formula & symmetry & system & theory & remark & result \\
\hline
Bi2Rh & P2_1/c & (100)-oriented surface & RPBE & - & adsorption energy of O by RPBE 1.26 eV; adsorption energy of CO by RPBE -1.33 eV; adsorption energy of O less that of CO by RPBE 2.59 eV \\
NiPS & P2_13 & (100)-oriented surface & RPBE & - & adsorption energy of O by RPBE 0.28 eV \\
Li2CdPb & F-43m & (111) surface & RPBE & relaxed again to a volume 8% larger than its try's & adsorption energy of O by RPBE 0.39 eV; adsorption energy of S by RPBE -1.04 eV; adsorption energy of O less that of S by RPBE 1.42 eV \\
Ni2Pb2ScZr & P-4m2 & (001)-oriented surface & RPBE & - & adsorption energy of O by RPBE -1.18 eV \\
InRh2Sn3 & Cmmm & (001)-oriented surface & RPBE & - & adsorption energy of O by RPBE 0.90 eV; adsorption energy of CO by RPBE -0.68 eV; adsorption energy of O less that of CO by RPBE 1.58 eV \\
CuSb2Ti5 & I4/mcm & (100)-oriented surface & RPBE & - & adsorption energy of O by RPBE -2.98 eV \\
Ti5Mn10Al27Pb5 & P4mm & (001) surface & RPBE & - & adsorption energy of O by RPBE -0.34 eV; adsorption energy of Cl by RPBE -0.67 eV; adsorption energy of O less that of Cl by RPBE 0.33 eV \\
CuPdPt & P3m1 & (0001)-oriented surface & RPBE & - & adsorption energy of O by RPBE 1.69 eV; adsorption energy of OH by RPBE 1.13 eV; adsorption energy of O less that of OH by RPBE 0.56 eV \\
Co5Ir3P4 & P-43m & (111)-oriented surface & RPBE & - & adsorption energy of O by RPBE 0.71 eV \\
Pt3Zn & P2/m & (001)-oriented surface & RPBE & - & adsorption energy of O by RPBE 1.79 eV \\
1T-RhTe2 & P-3m1 & (0001)-oriented surface & RPBE & - & adsorption energy of O by RPBE 2.07 eV; adsorption energy of OH by RPBE 0.89 eV; adsorption energy of O less that of OH by RPBE 1.18 eV \\
Ag3Au4Pd2 & C2/m & (001)-oriented surface & RPBE & - & adsorption energy of O by RPBE 2.53 eV; adsorption energy of OOH by RPBE 4.48 eV; adsorption energy of O less that of OOH by RPBE -1.95 eV \\
Ag8Ge & Cmcm & (001) surface & RPBE & relaxed again to a volume 10% larger than its try's & adsorption energy of O by RPBE 1.31 eV; adsorption energy of OOH by RPBE 3.74 eV; adsorption energy of O less that of OOH by RPBE -2.43 eV \\
B2Co2Pr & I4/mmm & (001)-oriented surface & RPBE & - & adsorption energy of O by RPBE -2.20 eV; adsorption energy of CH3 by RPBE 0.52 eV; adsorption energy of O less that of CH3 by RPBE -2.73 eV \\
Ag4Ge5Pt15 & P-1 & (001)-oriented surface & RPBE & - & adsorption energy of O by RPBE 1.74 eV; adsorption energy of OOH by RPBE 3.93 eV; adsorption energy of O less that of OOH by RPBE -2.19 eV \\
Heusler MnPd2Sn & - & (111)-oriented surface & RPBE & - & adsorption energy of O by RPBE 0.81 eV; adsorption energy of CO by RPBE -0.44 eV; adsorption energy of O less that of CO by RPBE 1.25 eV \\
Ag4Au3Pd2 & C2/m & (001)-oriented surface & RPBE & - & adsorption energy of O by RPBE 2.46 eV; adsorption energy of OOH by RPBE 4.33 eV; adsorption energy of O less that of OOH by RPBE -1.87 eV \\
NiAs-type RhTe & - & (10-10)-oriented surface & RPBE & - & adsorption energy of O by RPBE 1.74 eV; adsorption energy of CO by RPBE -1.17 eV; adsorption energy of O less that of CO by RPBE 2.91 eV \\
full-Heusler MgPd2Sb & - & (110)-oriented surface & RPBE & - & adsorption energy of O by RPBE 0.71 eV; adsorption energy of CO by RPBE -0.57 eV; adsorption energy of O less that of CO by RPBE 1.28 eV \\
CsNaPd4As4 & Amm2 & (100) surface & RPBE & - & adsorption energy of O by RPBE 0.37 eV \\